DFT results

formula	symmetry	case	theory	remark	result	lab value
Mn$_3$Pt$_4$Ni$_4$	No. 71	-1.5% biaxial strain in the (001) plane	DFT-r2SCAN	not the ground state	average DOS within approximately ±0.4 eV of the Fermi level 0.820 states/eV per atom; degree of spin polarisation around E$_F$ -16.22 %; highest spin moment of any atom 3.756 Bohr magnetons	-
Mn$_3$Ta$_5$	No. 123	-	MACE-MPA-0 (machine-learned potential)	without LO-TO splitting	top zone-centre optical mode 250 cm-1	-
rhombohedral BaTiO$_3$	-	-	DFT-HSE06	doubtful: it includes the strain energy of another functional's geometry	formation energy -3.28 eV/atom	BaTiO3 (P4mm): formation enthalpy = -1659.8 kJ/mol (298 K)
Pd$_5$In	No. 12	on the lattice of Pd5Ag	DFT-HSE06	-	average DOS within approximately ±0.2 eV of the Fermi level 0.441 states/eV per atom	-